{"compound": "MgPb", "space_group": "R-3m", "system": "(11-20) surface, 3.6 Å film", "method": "PBEsol", "workfunction [eV]": 4.05}
{"compound": "B4ReTh", "space_group": "Cmmm", "system": "(010) surface, 4.8 Å film", "method": "r2SCAN", "workfunction [eV]": 3.26}
{"compound": "GaAlSb2", "space_group": "Cm", "system": "(010) surface, 8.2 Å film", "method": "WC", "workfunction [eV]": 4.39}
{"compound": "InN2Sc", "space_group": "R-3m", "system": "(10-10) surface, 5.6 Å film", "method": "PBEsol", "workfunction [eV]": 4.65}
{"compound": "oP10-B4Fe", "system": "(010) surface, 10.6 Å film", "method": "PBE", "workfunction [eV]": 5.77}
{"compound": "MnP-type NiSi", "space_group": "Pnma", "system": "(001) surface, 8.4 Å film", "experiment": "NiSi (Pnma): work function = 4.7 eV", "method": "PBEsol", "workfunction [eV]": 4.58}
{"compound": "211 MAX phase AlCV2", "system": "(10-10) surface, 12.5 Å film", "method": "PBEsol", "workfunction [eV]": 3.90}
{"compound": "Cu3Ni2", "space_group": "C2/m", "system": "(001) surface, 7.9 Å film", "method": "r2SCAN", "workfunction [eV]": 4.43}
{"compound": "Au4V", "space_group": "I4/m", "system": "(110) surface, 9.1 Å film", "method": "PBEsol", "workfunction [eV]": 4.99}
{"compound": "C2HfZr", "space_group": "P4/mmm", "system": "(110) surface, 4.6 Å film", "method": "PBEsol", "remark": "doubtful", "workfunction [eV]": 3.09}
{"compound": "CdZnO2", "space_group": "P4/mmm", "system": "(110) surface, 4.5 Å film", "method": "PBEsol", "workfunction [eV]": 4.77}
{"compound": "GaSn", "system": "(100) film, about 11 Å thick, with Si for the outermost Sn", "method": "PW91", "workfunction [eV]": 4.40}
{"compound": "IrO2", "space_group": "P42/mnm", "system": "(100) surface, 17.9 Å film", "method": "optB86b-vdW", "workfunction [eV]": 6.27}
{"compound": "AlGeMn", "system": "(001) film, about 12 Å thick, with Ga for the outermost Al", "method": "PBE", "workfunction [eV]": 4.90}
{"compound": "L10 AgAu", "system": "(110) surface, 10.3 Å film", "method": "PBE", "workfunction [eV]": 4.65}
{"compound": "Al3Cu", "space_group": "C2/m", "system": "(010) surface, 6.9 Å film", "method": "PBE", "workfunction [eV]": 4.11}
{"compound": "GePt2Si", "system": "(100) film, about 10 Å thick ({110} on the underlying tetragonal axes)", "method": "r2SCAN+rVV10", "remark": "doubtful", "workfunction [eV]": 4.93}
{"compound": "MoNiSi", "system": "(110) film, about 10 Å thick (on the ordered crystal's own axes), with Nb for the outermost Mo", "method": "PW91", "workfunction [eV]": 4.42}
{"compound": "AlTi", "space_group": "P-6m2", "system": "(11-20) surface, 10.1 Å film", "method": "PBE", "workfunction [eV]": 3.44}
{"compound": "Cu2IN", "space_group": "I-4m2", "system": "(100) surface, 7.1 Å film", "method": "LDA", "workfunction [eV]": 5.41}
{"compound": "AlSb", "system": "(110) film, about 9 Å thick, with N for the outermost Sb", "method": "PBEsol", "workfunction [eV]": 4.84}
{"compound": "LiMg2Ga", "space_group": "Fm-3m", "system": "(110) surface, 6.9 Å film", "method": "LDA", "workfunction [eV]": 4.03}
{"compound": "FeMn", "space_group": "Pm-3m", "system": "(110) surface, 5.9 Å film", "method": "PBEsol", "workfunction [eV]": 5.01}
{"compound": "TaW", "space_group": "Cmmm", "system": "(100) surface, 11.2 Å film", "method": "PBE", "workfunction [eV]": 3.99}